Simulation summary

[DFT (PBE)] Fe4TiY (space group No. 216) (remark: doubtful): near-Fermi-level density of states (DOS, window half-width ≈ 0.2 eV) = 0.787 states/eV per atom, spin polarisation near the Fermi level = 14.31 %, highest spin magnetic moment among all atomic sites = 1.864 μ_B